First-principles data

BiCuO2 (P21/m) (at 600 K) was studied in r2SCAN+rVV10, where its median mean free path of heat-carrying phonons equals 22 nm, its median heat-carrier speed equals 2.1 km/s and its median phonon lifetime (heat-carrying modes) equals 9.5 ps.
Within r2SCAN, orthorhombic TiDy2O5 (temp. 300 K) is found to have a median mean free path of heat-carrying phonons of 74 nm, a median heat-carrier speed of 2.9 km/s and a median phonon lifetime (heat-carrying modes) of 23 ps.
Within r2SCAN+rVV10, InCdPS (R3m) (temp. 600 K) is found to have a median mean free path of heat-carrying phonons of 68 nm, a median heat-carrier speed of 2.2 km/s and a median phonon lifetime (heat-carrying modes) of 30 ps.
Within r2SCAN, half-Heusler NiGdSb (temp. 600 K) is found to have a median mean free path of heat-carrying phonons of 11 nm, a median heat-carrier speed of 2.4 km/s and a median phonon lifetime (heat-carrying modes) of 4.6 ps.